DFT results

Crystal	Symmetry	Case	Method	Remark	Result
hafnium oxide (HfO2)	No. 29	complex formed by La substituting for Hf and Y substituting for Hf	HSE06	the host may rearrange around La_Hf–Y_Hf(+1)	spin magnetic moment in the +1 charge state 1 Bohr magnetons
monoclinic zirconia	-	complex formed by Ge substituting for Zr and Ti substituting for Zr	HSE06	the host may rearrange around Ge_Zr–Ti_Zr(+2)	spin magnetic moment in the +2 charge state 2 Bohr magnetons
gallium nitride (GaN)	-	complex formed by In substituting for Ga and S substituting for N	HSE06	-	spin magnetic moment in the +1 charge state 0 Bohr magnetons
α-alumina	-	complex formed by C substituting for O and Zr substituting for Al	HSE06	C_O–Zr_Al(+5) may not be converged; the host may rearrange around C_O–Zr_Al(+5)	spin magnetic moment in the +5 charge state 0 Bohr magnetons
4H-silicon carbide	-	complex formed by Cl substituting for C and a C vacancy defect	HSE06	Cl_C–v_C(0) has rearranged away from the named sites	spin magnetic moment in the 0 charge state 1 Bohr magnetons
β-Ga2O3	C2/m	S on O's site next to Si on Ga's site	HSE06	S_O–Si_Ga(+7) may not be converged; the host may rearrange around S_O–Si_Ga(+7)	spin magnetic moment in the +7 charge state 0 Bohr magnetons